r²SCAN run on KSrNi₂P₂ (P3̄m1) finished: density = 4.09 g/cm³, energy above competing phases = 124 meV/atom, cohesive energy = 3.78 eV/atom, states at Fermi level = 0.67 per eV per atom
r²SCAN run on CsB₃O₅ (cesium triborate) (P2₁2₁2₁) finished: electronic permittivity by r2SCAN = 2.44
r2SCAN+rVV10 run on Na8PdBi7Sb2 (Pm), wavelength: 633, thickness: 10 finished: contrast of the reflectance between polarisations at 633 nm = 69 points
r2SCAN+rVV10 run on RaBaSb (I4/mmm) finished: formation energy = -0.99 eV per atom
GGA-PBEsol run on L10 iron palladium finished: phonon-limited resistivity at 300 K along the best direction = 2.28 μΩ cm, mean spin polarisation of a current that phonons alone scatter = 88 %, size of the mean spin polarisation of a current that phonons alone scatter = 88 %, largest spin polarisation along any direction of a current that phonons alone scatter = 90 %
HSE run on PbCu₂HgS₄ (I4̄2m) finished: volume = 22.2 Å³ per atom
rev-vdW-DF2 run on monoclinic indium monoselenide (C2/m) finished: net magnetic moment = 0.00 μB per atom
r2SCAN+rVV10 run on KMg₃Pt₂ (P6/mmm) finished: net magnetic moment = 0.00 μB per atom
r²SCAN run on B2 TiPt (Pm-3m) finished: formation energy = -0.84 eV per atom
r2SCAN+rVV10 run on GaSn₂Br₅ (P2₁/c) finished: formation energy = -0.72 eV per atom
strained cells' levels (r2SCAN, without spin-orbit coupling) run on Ge₂SbP₃ (Pnma), temperature: 300, bands: hse06, carriers: holes, doping: 19 finished: holes' deformation potential = 2.5 eV
HSE run on MgGeTeO₆ (P312) finished: calculated band gap = 4.86 eV